Computed values

NiAuAl2 (R3m) | r2SCAN meta-GGA | electronic DOS in a window of about ±0.2 eV centered on the Fermi energy: 0.458 states/eV per atom | average Fermi velocity: 5.483 10⁵ m/s
Sc2SeS (R-3m) | r2SCAN meta-GGA | electronic DOS in a window of about ±0.2 eV centered on the Fermi energy: 0.491 states/eV per atom | average Fermi velocity: 4.111 10⁵ m/s | free-carrier plasma energy averaged over all directions: 3.821 eV | intraband plasma energy for polarisation parallel to the basal plane: 4.333 eV | intraband plasma energy for polarisation parallel to the c axis: 2.501 eV | orientationally averaged ρλ figure of merit: 17.64 10⁻¹⁶ Ω m²